DFT results

compound & space group & system & theory & result \\
\hline
Pb3SnRu2O9 & P4/mmm & +1% biaxial strain in the (110) plane & DFT (PBEsol) & a-axis length 3.989 angstrom; lattice parameter c 12.06 angstrom; mass per unit volume 9.404 g/cm^3; average nearest-neighbor distance 2.140 angstrom; distance from ruthenium to the closest atom in its first coordination shell 1.947 angstrom; d$_{max}$ from Ru to its first coordination shell 1.994 angstrom \\
VWS2Se2 & P-6m2 & on the lattice of TaWS2Se2 & r2SCAN meta-GGA & net magnetic moment μ 0.17 μB per atom \\